DFT results

LAK on r2SCAN geometries predicts that a Zn atom (bonded to 4 O at 1.85 to 2.04 Å) in amorphous GaZnO_x (Ga/Zn = 1/1) (melt-quench model no. 1, without defects) (remark: such values missed their lab check; a learned potential made the glass) has a ⁶⁷Zn C_Q of -20.4 MHz.

DFT (r2SCAN) predicts that a Zn atom (bonded to 4 O; 3.93 Å from the defect) at an O vacancy holding two H (charge +2; as one H on metal and a hydroxyl; the missing O was bonded to 4 In; nearest metals In at 1.9 Å, In at 2.2 Å, In at 2.3 Å, In at 2.3 Å and Zn at 3.5 Å) in amorphous InZnO_x (In/Zn = 1/1) (remark: such values missed their lab check; a learned potential made the glass) has a ⁶⁷Zn C_Q of 21.4 MHz and an EFG asymmetry parameter η of 0.52.

DFT (r2SCAN) gives a Zn atom (bonded to 4 O; to 5 O without the defect; 2.49 Å from the defect) at an O vacancy (charge 0; the missing O was bonded to 2 In, 1 Ga and 1 Zn; nearest metals Ga at 2.0 Å, Zn at 2.5 Å, In at 2.6 Å, In at 2.9 Å and Zn at 3.3 Å) in InGaZnO4 in a low-density amorphous state at 4.75 g/cm³ (remark: such values missed their lab check; a learned potential made the glass; the sign means little, as η is near 1) a ⁶⁷Zn C_Q of 39.3 MHz and an EFG asymmetry parameter η of 0.97.

LAK on r2SCAN geometries gives a Zn atom (bonded to 4 O; 3.79 Å from the defect) at interstitial H (charge +1; as a hydroxyl; nearest metals Zn at 2.6 Å, In at 2.6 Å, In at 2.8 Å, Zn at 2.8 Å and Ga at 3.0 Å) in amorphous In-Ga-Zn oxide (In:Ga:Zn = 1:1:2) (remark: such values missed their lab check; a learned potential made the glass) a ⁶⁷Zn C_Q of -9.9 MHz.

LAK on r2SCAN geometries predicts that a Zn atom (bonded to 4 O; 3.60 Å from the defect) at an O vacancy holding two H (charge 0; as two H on metals; the missing O was bonded to 4 In; nearest metals In at 2.3 Å, In at 2.6 Å, In at 2.6 Å, In at 2.8 Å and Zn at 3.0 Å) in amorphous InZnO_x (In/Zn = 1/2) (remark: such values missed their lab check; a learned potential made the glass) has a ⁶⁷Zn C_Q of 34.0 MHz.

LAK on r2SCAN geometries gives a Zn atom (bonded to 4 O; 3.76 Å from the defect) at interstitial H (charge +1; as a hydroxyl; nearest metals Zn at 2.4 Å, Zn at 2.4 Å, Zn at 2.4 Å, In at 2.5 Å and In at 2.7 Å) in amorphous In-Zn oxide (In:Zn = 1:3) (remark: such values missed their lab check; a learned potential made the glass) a ⁶⁷Zn C_Q of -17.9 MHz.

HSE06 on r2SCAN geometries gives a Zn atom (bonded to 6 O; to 5 O without the defect; 2.59 Å from the defect) at interstitial H (charge +1; as a hydroxyl; nearest metals Zn at 2.4 Å, Zn at 2.6 Å, In at 2.7 Å, In at 2.7 Å and In at 2.8 Å) in amorphous indium gallium zinc oxide with an atomic ratio of In:Ga:Zn = 2:2:1 (remark: such values missed their lab check; a learned potential made the glass) a ⁶⁷Zn C_Q of -14.7 MHz.

HSE06 on r2SCAN geometries gives a Zn atom (bonded to 4 O; 2.78 Å from the defect) at an O vacancy (charge +2; the missing O was bonded to 1 In, 1 Ga and 2 Zn; nearest metals Zn at 2.0 Å, Ga at 2.1 Å, In at 2.3 Å, Zn at 2.8 Å and Zn at 3.0 Å) in amorphous indium gallium zinc oxide with an atomic ratio of In:Ga:Zn = 5:1:6 (remark: such values missed their lab check; a learned potential made the glass) a ⁶⁷Zn C_Q of 22.5 MHz.